Simulation summary

formula, space group, case, theory, remark, energy relative to the ordered Fm-3m structure [meV per atom]
tetragonal Ba2ScBiO6, #123, P4/mmm order with 67% unlike pairs, r²SCAN0, doubtful: it includes the strain energy of another functional's geometry, 35.20